Simulation summary

formula & space group & system & method & remark & result \\
\hline
tetragonal Nb$_2$MnO$_6$ & P4$_2$/mnm & - & r2SCAN+rVV10 & - & net moment 0.56 μB/atom \\
MnNi2Li & Fm-3m & - & WC & doubtful & density of states within about 0.2 eV of the Fermi level 0.356 states/eV per atom \\
rhombohedral TiGaInScO$_6$ & R3 & on the lattice of ScInGaCrO6 & LDA & - & net moment 0.09 μB/atom \\
tetragonal Bi$_3$Ba$_7$S$_2$ & I4/mmm & - & r²SCAN & - & volume 43.7 Å³/atom \\
AuCuSb & P213 & - & HSE06 & - & density of states within about 0.4 eV of the Fermi level 0.295 states/eV per atom \\
trigonal Al$_4$In$_2$As$_3$P$_3$ & P3m1 & - & PET-OMAD-S+D3(BJ) (machine-learned potential) & - & volume 22.6 Å³/atom \\
Ru6Zn5Sn & Cmmm & - & r²SCAN & - & energy of formation 0.07 eV/atom \\
tetragonal Pt$_6$HfCr & P4/mmm & - & LDA & - & density of states within about 0.2 eV of the Fermi level 0.973 states/eV per atom; spin polarisation near the Fermi level 60.70 %; largest spin moment on one atom 2.712 μB \\
rhombohedral ZnSnEu$_3$Te$_5$ & R3m & at 1 GPa & r²SCAN & - & net moment 2.10 μB/atom \\
tetragonal In$_2$Pt & I4/mcm & on the lattice of RhIn2 & MACE-MPA-0 (machine-learned potential) & - & bulk modulus 95 GPa \\
orthorhombic SnNb$_2$Ca$_2$Ge & Cmcm & -1% uniaxial strain along [010] & r²SCAN & - & lattice constant a 5.845 Å; lattice constant b 16.44 Å; lattice constant c 5.841 Å; density 5.411 g/cm³; mean distance to the nearest neighbour 2.901 Å; shortest distance from Sn to its first shell of neighbours 2.925 Å \\
Ni3Si & Pm-3m & -2% biaxial strain in the (110) plane & HSE06 & - & density of states within about 0.2 eV of the Fermi level 0.309 states/eV per atom; mean Fermi velocity 2.039 10⁵ m/s; energy relative to the unstrained cell 11.60 meV/atom; mean in-plane stress, positive in tension -9.122 GPa \\